NbSn3S3Se5 (space group Pm) was studied in TASK, where its density of states within about 0.4 eV of the Fermi level equals 0.167 states/eV per atom. Within optPBE-vdW, Sc2IrCo (space group P4/mmm) (P4/mmm order with 67% unlike pairs) is found to have a density of states within about 0.4 eV of the Fermi level of 0.412 states/eV per atom, a spin polarisation near the Fermi level of 16.97 % and a largest spin moment on one atom of 0.457 μB. Within HSE06, W4PtGaS8 (space group F-43m) (remark: doubtful: the average over energy may be far from the value at the Fermi level itself, and can even change the other way) is found to have a density of states within about 0.4 eV of the Fermi level of 0.397 states/eV per atom. Hf5Ga4 (space group P63/mcm) was studied in vdW-DF3-opt2, where its density of states within about 0.4 eV of the Fermi level equals 0.871 states/eV per atom. Within PBEsol+SOC, Fe₃AlGe₂ (space group P6/mmm) (no spin) is found to have a density of states within about 0.4 eV of the Fermi level of 1.554 states/eV per atom and an energy relative to the ferromagnetic start of 228.7 meV per Fe atom. Within r2SCAN+SOC, CaAgZnSi₂ (space group F222) (F222 order) is found to have a density of states within about 0.4 eV of the Fermi level of 0.196 states/eV per atom and an energy relative to the I-4m2 order of -1.981 meV/atom. Within HSE06, Ti₄PtNiAl₆ (space group Imm2) (+1% biaxial strain in the (001) plane) is found to have a density of states within about 0.4 eV of the Fermi level of 0.467 states/eV per atom, an energy relative to the unstrained cell of 2.265 meV/atom and a mean in-plane stress, positive in tension of 2.236 GPa. Within PBEsol, copper germanium sulfide (Cu₂GeS₃) (space group Cm) (Cm order) (remark: doubtful: it relaxed to a cell whose proportions differ from the given one's by over 8%) is found to have a density of states within about 0.4 eV of the Fermi level of 0.361 states/eV per atom and an energy relative to the Imm2 order of 76.42 meV/atom. Within r2SCAN-L, Fe₃Pt₂PdNi₆ (space group Pmm2) (at 5 GPa) is found to have a density of states within about 0.4 eV of the Fermi level of 0.812 states/eV per atom, a spin polarisation near the Fermi level of -61.45 % and a largest spin moment on one atom of 3.070 μB. Within optPBE-vdW, Mn2IrCo2PdAl2 (space group P-4m2) is found to have a density of states within about 0.4 eV of the Fermi level of 0.421 states/eV per atom, a spin polarisation near the Fermi level of 50.52 % and a largest spin moment on one atom of 3.191 μB. Within PBEsol, La₂PdGa₃ (space group Fmmm) (on the lattice of Sr2PdGa3) is found to have a density of states within about 0.4 eV of the Fermi level of 0.863 states/eV per atom. SbSe₂ (space group Pa3̄) was studied in TASK, where its density of states within about 0.4 eV of the Fermi level equals 0.726 states/eV per atom. Within r²SCAN, MgMnRu2 (space group R-3m) is found to have a density of states within about 0.4 eV of the Fermi level of 0.987 states/eV per atom and a largest spin moment on one atom of 3.168 μB. MnRh₂WO₈ (space group Cmmm) (-2.4% biaxial strain in the (100) plane) was studied in r²SCAN, where its density of states within about 0.4 eV of the Fermi level equals 0.316 states/eV per atom, its spin polarisation near the Fermi level equals 22.47 %, its largest spin moment on one atom equals 2.986 μB and its mean in-plane stress, positive in tension equals -15.32 GPa. Y₂In₃GaN₆ (space group P4mm) (at 5 GPa) was studied in r²SCAN, where its density of states within about 0.4 eV of the Fermi level equals 0.156 states/eV per atom. LaY₃Si₄ (space group Cm) (Cm order with 44% unlike pairs) was studied in r2SCAN+D3(BJ), where its density of states within about 0.4 eV of the Fermi level equals 0.563 states/eV per atom and its energy relative to the Amm2 order with 39% unlike pairs equals -7.817 meV/atom.